Simulation summary

1. C_Si defect near the SiO2/4H-SiC interface, polar-face model 3, interface 2: SiO2 on C-face 4H-SiC(000-1), depth in SiC: 3.8 Å, nearest neighbors of site: 4 C: r²SCAN (remark: one site in one model; shallow levels aren't counted) energetically favoured defect charge q throughout the energy gap of 4H-SiC 0.00 e